Calculated properties

Task: estimate the r²SCAN result for fcc Co.
Answer: Debye temperature (elastic) 523.8 K
Experiment gives it a Debye temperature of 410 K (cubic).

Q: What does GGA-PBEsol give for tetragonal ThBiSe (P4/nmm, no. 129)?
A: The bulk modulus B is 81 GPa.

Q: What does PBE+D3(BJ) give for HfSnS4 (P-3m1)?
A: The atomic volume is 22.1 Å³/atom.

Task: estimate the r²SCAN result for cubic Ce$_{3}$Sn (Pm$\bar{3}$m, no. 221) (at the lattice parameters of La$_{3}$Sn).
Answer: net magnetization 1.38 μ_B/atom

Q: What does SevenNet-l3i5 (machine-learned potential) give for SnGe2SiO8 (P3)?
A: The formation enthalpy is -1.80 eV/atom.

Q: What does GGA-PBE give for tetragonal Pb$_{2}$HfTiO$_{6}$ (P4/mmm, no. 123)?
A: The atomic volume is 13.4 Å³/atom.

Q: What does LDA give for ScInAlN3 (Cm) (Cm order with 57% unlike pairs)?
A: The energy per atom referenced to the Cc atomic arrangement is 6.010 meV atom⁻¹.

Q: What does LDA give for InSbSe2Te (R3m)?
A: The computed VBM–CBM gap is 0.17 eV.

Task: estimate the GGA-PBE result for TaVN2 (P-6) (-2% biaxial strain in the (0001) plane).
Answer: unit-cell edge length a 4.988 angstrom, lattice constant c 5.741 angstrom, crystallographic density D$_{x}$ 10.47 g cm⁻³, mean nearest-neighbour distance 1.967 angstrom, minimum first-shell coordination distance d$_{min}$ of V 1.890 angstrom and longest V bond length in the first coordination shell 2.091 angstrom

Q: What does LDA give for bcc Ta?
A: The bulk modulus B is 217 GPa.
Experimentally, it has a bulk modulus of 200 GPa (298 K, isothermal).

Q: What does GGA-PBEsol give for monoclinic Sc$_{3}$In$_{2}$AlN$_{6}$ (C2/m, no. 12) ((001) in-plane biaxial strain of -1.6%)?
A: The atomic volume is 11.0 Å³/atom.

Task: estimate the PET-OMat-S (machine-learned potential) result for hexagonal IrNiSi (P6$_{3}$/mmc, no. 194) (remark: without LO-TO splitting).
Answer: top zone-centre optical mode 381 cm-1

Q: What does GGA-PBE give for tetragonal PbSnSeTe (P4/mmm, no. 123) ((001) in-plane biaxial strain of +3%)?
A: The perpendicular strain ε$_{⊥}$ along the (001) normal is -0.451 %.

Task: estimate the HSE06@PBE result for a free-standing 2D crystal of HfS$_{2}$.
Answer: computed minimum direct energy gap 3.146 eV

Task: estimate the r²SCAN result for 3R-WS$_{2}$ (remark: doubtful: it includes the strain energy of another functional's geometry).
Answer: formation enthalpy -0.93 eV/atom
As measured, WS2 (P63/mmc) has a formation enthalpy of -0.896 eV/atom (298 K).

Q: What does Stillinger-Weber (force field) give for rhombohedral Hg$_{4}$CdSeTe$_{4}$ (R3m, no. 160) (remark: without LO-TO splitting)?
A: The top zone-centre optical mode is 201 cm-1.